First-principles data

formula & symmetry & system & theory & remark & result \\
\hline
AlN & - & As substitutional on Al (AsAl) & r²SCAN & - & shortest As–N bond length, q = 0 1.93 Å; distance of the As atom from the lattice site, charge 0 0.02 Å; shortest As–N bond length, q = -1 1.96 Å; distance of the As atom from the lattice site, charge -1 0.37 Å; shortest As–N bond length, q = -2 2.01 Å; distance of the As atom from the lattice site, charge -2 0.54 Å \\
Al3N4Y & Cm & As substitutional on Al (AsAl), ordered alloy, Wyckoff position 2a, coordinated by 4 N at an average distance of 1.96 Å & HSE & - & shortest As–N bond length, q = +2 1.81 Å; distance of the As atom from the lattice site, charge +2 0.12 Å; shortest As–N bond length, q = 0 1.87 Å; distance of the As atom from the lattice site, charge 0 0.22 Å; shortest As–N bond length, q = -2 2.06 Å; distance of the As atom from the lattice site, charge -2 0.50 Å \\
Al7BN8 & Cm & As substitutional on B (AsB), ordered phase of the alloy & HSE & this charge state isn't settled & shortest As–N bond length, q = +2 1.82 Å; distance of the As atom from the lattice site, charge +2 0.05 Å; shortest As–N bond length, q = 0 1.90 Å; distance of the As atom from the lattice site, charge 0 0.06 Å; shortest As–N bond length, q = -2 1.97 Å; distance of the As atom from the lattice site, charge -2 0.41 Å \\
Si2CN4 & Aea2 & interstitial As & DD-RSH-CAM & - & shortest As–N bond length, q = +3 1.94 Å; shortest As–N bond length, q = +2 1.96 Å; shortest As–N bond length, q = +1 1.87 Å; shortest As–C bond length, q = 0 1.88 Å; shortest As–C bond length, q = -1 1.92 Å; shortest As–C bond length, q = -2 1.95 Å \\
N5Ta3 & Cmcm & As substitutional on Ta (AsTa), 8f Wyckoff site, 6 N neighbours, mean distance 2.09 Å & DD-RSH-CAM & this charge state isn't settled & shortest As–N bond length, q = +4 1.73 Å; distance of the As atom from the lattice site, charge +4 0.73 Å; shortest As–N bond length, q = +3 1.80 Å; distance of the As atom from the lattice site, charge +3 0.55 Å; shortest As–N bond length, q = 0 1.79 Å; distance of the As atom from the lattice site, charge 0 0.18 Å \\
GaN & - & As substitutional on Ga (AsGa) & DD-RSH-CAM & this charge state isn't settled & shortest As–N bond length, q = +2 1.82 Å; distance of the As atom from the lattice site, charge +2 0.01 Å; shortest As–N bond length, q = 0 1.91 Å; distance of the As atom from the lattice site, charge 0 0.02 Å \\
c-BN & - & As at an interstitial site (As_i) & HSE & the guest may have taken a host atom's site & shortest As–N bond length, q = +3 1.76 Å; shortest As–N bond length, q = +1 1.77 Å; shortest As–B bond length, q = 0 1.83 Å; shortest As–B bond length, q = -1 1.83 Å \\
ordered Sc0.125Al0.875N & Cm & As substitutional on Al (AsAl), ordered alloy, Wyckoff position 2a, coordinated by 4 N at an average distance of 1.91 Å & r²SCAN & - & shortest As–N bond length, q = -4 2.07 Å; distance of the As atom from the lattice site, charge -4 0.96 Å \\
ordered Ga0.125Al0.875N & Cm & As at an interstitial site (As_i), ordered phase of the alloy & HSE & this charge state isn't settled & shortest As–N bond length, q = +5 1.77 Å; shortest As–N bond length, q = +3 1.87 Å; shortest As–N bond length, q = 0 1.77 Å; shortest As–N bond length, q = -1 1.85 Å \\
α-N4Si3 & P31c & As at an interstitial site (As_i) & DD-RSH-CAM & - & shortest As–N bond length, q = +3 1.92 Å; shortest As–N bond length, q = +2 1.93 Å; shortest As–N bond length, q = +1 1.97 Å; shortest As–N bond length, q = 0 1.98 Å; shortest As–N bond length, q = -1 2.01 Å; shortest As–N bond length, q = -2 2.53 Å \\
ordered In0.125Al0.875N & Cm & As substitutional on Al (AsAl), ordered alloy, Wyckoff position 2a, coordinated by 4 N at an average distance of 1.91 Å & HSE & - & shortest As–N bond length, q = -2 1.99 Å; distance of the As atom from the lattice site, charge -2 0.55 Å \\
wurtzite InN & P63mc & As on In's site & DD-RSH-CAM & - & shortest As–N bond length, q = +2 1.85 Å; distance of the As atom from the lattice site, charge +2 0.01 Å \\